SevenNet-0 (machine-learned potential) run on monoclinic Ga2InSb3 [Cm] finished: configurational energy relative to the ordered Cm structure containing 44% unlike pairs = 1.372 meV atom⁻¹
WC run on monoclinic Cd2SSe [Cm] finished: configurational energy relative to the ordered Cm structure containing 44% unlike pairs = 1.337 meV atom⁻¹
HSE06 hybrid DFT run on monoclinic AlAs2Ga [Cm] (remark: doubtful: it includes the strain energy of another functional's geometry) finished: configurational energy relative to the ordered Cm structure containing 44% unlike pairs = 0.184 meV atom⁻¹
r2SCAN meta-GGA run on Al2AsSb [Cm], Cm order with 50% unlike pairs (remark: doubtful: it includes the strain energy of another functional's geometry) finished: configurational energy relative to the ordered Cm structure containing 44% unlike pairs = 4.451 meV atom⁻¹
DFT (PBEsol) run on monoclinic As2In3Sb [Cm] finished: configurational energy relative to the ordered Cm structure containing 44% unlike pairs = 1.190 meV atom⁻¹
GFN1-xTB (tight binding) run on monoclinic AlGaP2 [Cm], Cm atomic arrangement with 50% mixed pairs finished: configurational energy relative to the ordered Cm structure containing 44% unlike pairs = -2.141 meV atom⁻¹
PBEsol+D3 run on monoclinic Al2GaN3 [Cm], Cm atomic arrangement with 39% mixed pairs (remark: doubtful: it includes the strain energy of another functional's geometry) finished: configurational energy relative to the ordered Cm structure containing 44% unlike pairs = -1.005 meV atom⁻¹
DFT (PBE) run on monoclinic As2Ga3P [Cm], Cm atomic arrangement with 50% mixed pairs (remark: doubtful: it includes the strain energy of another functional's geometry) finished: configurational energy relative to the ordered Cm structure containing 44% unlike pairs = -1.513 meV atom⁻¹